Q: What does harmonic transition-state theory on optB88-vdW//rev-vdW-DF2 give for SiI* + H* → HI* + Si* on the Si-terminated IrSi(011) surface (b < a < c) (remark: the same calculation in rev-vdW-DF2 missed its lab check on barriers; no saddle, and the path may rise further)?
A: The log10 of the reverse rate coefficient in s⁻¹ per surface site at 300 °C, for unit coverages of the reacting species is 12.2.

Q: What does harmonic transition-state theory on RPBE//rev-vdW-DF2 give for the reaction Ir(CH2CHCHCH2)(Cp)* → Ir(Cp)* + CH2CHCHCH2* on Ir(111) (remark: only an estimate, as no saddle converged)?
A: The log10 of the reverse rate coefficient in s⁻¹ per surface site at 300 °C, for unit coverages of the reacting species is -17.8 and the log10 of the reactive sticking probability at 300 °C is -17.2.

Q: What does harmonic transition-state theory on RPBE//rev-vdW-DF2 give for (CH3)3CN* → CH3C(CH2)(CH3)N* + H* on the Si-terminated tetragonal MoSi2(112) surface (remark: the surface itself rearranges)?
A: The log10 of the reverse rate coefficient in s⁻¹ per surface site at 300 °C, for unit coverages of the reacting species is -5.8.

Task: estimate the harmonic transition-state theory on RPBE//rev-vdW-DF2 result for the reaction of adsorbed Al(CH3)2Cl2 with adsorbed TiCl3 to give adsorbed Ti(CH3)Cl3 and adsorbed Al(CH3)Cl2 on Al-terminated γ-TiAl(110) (remark: the saddle is only one stage's, and another may be higher; DFT didn't follow the whole path; the saddle is mainly another motion than the bond's breaking).
Answer: log10 of the reverse rate coefficient in s⁻¹ per surface site at 300 °C, for unit coverages of the reacting species 1.3

Task: estimate the harmonic transition-state theory on RPBE//rev-vdW-DF2 result for the reaction Mo((CH3)3CNH)((CH3)3CN)(NH)* + H* → Mo((CH3)3CN)(NH)* + (CH3)3CNH2* on Mo/N-terminated β-Mo2N(001) (remark: the program warned about an electronic state).
Answer: log10 of the reverse rate coefficient in s⁻¹ per surface site at 300 °C, for unit coverages of the reacting species -2.7

Q: What does harmonic transition-state theory on RPBE//rev-vdW-DF2 give for the reaction Zn(C2H5)Cl* → Zn(C2H5)* + Cl* on Ru(0001) (remark: no saddle, as the path falls straight to the products; a reactant or product has no intact minimum)?
A: The log10 of the reverse rate coefficient in s⁻¹ per surface site at 300 °C, for unit coverages of the reacting species is 4.1.

Q: What does harmonic transition-state theory on r2SCAN+rVV10//rev-vdW-DF2 give for the reaction SiN(CH3)2* → N(CH3)2* + Si* on Si-terminated tetragonal WSi2(112) (remark: the same calculation in rev-vdW-DF2 missed its lab check on barriers; no saddle, as the path falls straight to the products)?
A: The log10 of the reverse rate coefficient in s⁻¹ per surface site at 300 °C, for unit coverages of the reacting species is 7.6.

Q: What does harmonic transition-state theory on RPBE//rev-vdW-DF2 give for the surface reaction CHNH_ads → CH_ads + NH_ads on NbSi2(10-12), Si termination (remark: the surface itself rearranges)?
A: The log10 of the reverse rate coefficient in s⁻¹ per surface site at 300 °C, for unit coverages of the reacting species is -2.3.

Q: What does harmonic transition-state theory on rev-vdW-DF2 give for the reaction Al(N(CH3)2)2* + RuCl2(CO)3* → Al(N(CH3)2)2Cl* + RuCl(CO)3* on Al-terminated RuAl(100) (remark: this method missed its lab check on barriers; close to its periodic image, so may depend on the cell's size; a lower path, on which other bonds change too, may exist)?
A: The log10 of the reverse rate coefficient in s⁻¹ per surface site at 300 °C, for unit coverages of the reacting species is 1.1.

Task: estimate the harmonic transition-state theory on r2SCAN+rVV10//rev-vdW-DF2 result for adsorbed H2O + adsorbed F → adsorbed HF + adsorbed OH on Al-terminated θ-CuAl2(001) (remark: the same calculation in rev-vdW-DF2 missed its lab check on barriers; a lower minimum than the products' lies just after the saddle).
Answer: log10 of the reverse rate coefficient in s⁻¹ per surface site at 300 °C, for unit coverages of the reacting species 12.7

Q: What does harmonic transition-state theory on RPBE//rev-vdW-DF2 give for SiClI3* → SiI3* + Cl* on C49 TiSi2(021) (Si-terminated, a < c < b setting) (remark: the surface itself rearranges; an adsorbate has partly split; the path may rise further; only an estimate, as no saddle converged; further bonds break past the saddle)?
A: The log10 of the reverse rate coefficient in s⁻¹ per surface site at 300 °C, for unit coverages of the reacting species is 2.4.

Q: What does harmonic transition-state theory on optB88-vdW//rev-vdW-DF2 give for MoO2I2(a) → MoO2I(a) + I(a) on the Mo(110) surface with a preadsorbed carbon density of 8.9 atoms/nm² (supercell area of 1.12 nm²) (remark: the same calculation in rev-vdW-DF2 missed its lab check on clean surfaces' barriers; the surface itself rearranges; the layer rearranges into a higher form than its reference, and a lower one may exist; the layer has a lower arrangement that the search missed; may include a further rebuilding of the surface; the products may have a lower form, or attract)?
A: The log10 of the reverse rate coefficient in s⁻¹ per surface site at 300 °C, for unit coverages of the reacting species is 12.7.

Task: estimate the harmonic transition-state theory on RPBE//rev-vdW-DF2 result for the reaction CNH2* → NH2* + C* on Si-terminated HfSi(210) (axes b < c < a) (remark: the surface itself rearranges; a lower minimum than the products' lies just after the saddle).
Answer: log10 of the reverse rate coefficient in s⁻¹ per surface site at 300 °C, for unit coverages of the reacting species 6.2

Task: estimate the harmonic transition-state theory on rev-vdW-DF2 result for the RhH(CO)4* + O* → RhH(CO)3* + CO2* step on the (111) surface of Rh (remark: this method missed its lab check on barriers; the barrier may be far too high, as the path may not begin at the reactant's lowest pose; only an estimate, as no saddle converged).
Answer: log10 of the reverse rate coefficient in s⁻¹ per surface site at 300 °C, for unit coverages of the reacting species -1.6

Task: estimate the harmonic transition-state theory on r2SCAN+rVV10//rev-vdW-DF2 result for the dissociation of adsorbed AlH2(CH3) into adsorbed AlH(CH3) and H on the Al/Ni-terminated NiAl(110) surface (remark: the same calculation in rev-vdW-DF2 missed its lab check on barriers).
Answer: log10 of the reverse rate coefficient in s⁻¹ per surface site at 300 °C, for unit coverages of the reacting species 9.5 and log10 of the reactive sticking probability at 300 °C 0.0

Q: What does harmonic transition-state theory on rev-vdW-DF2 give for breakdown of CNH2 already adsorbed on Al/Sc-terminated Al3Sc(111) into NH2* and adsorbed C (remark: this method missed its lab check on barriers; an adsorbed atom has sunk below the surface)?
A: The log10 of the reverse rate coefficient in s⁻¹ per surface site at 300 °C, for unit coverages of the reacting species is -8.3.